First-principles data

At the G0W0 with spin-orbit coupling level, MgHgTe2 (space group I-42d) shows a computed band gap of 1.6 eV.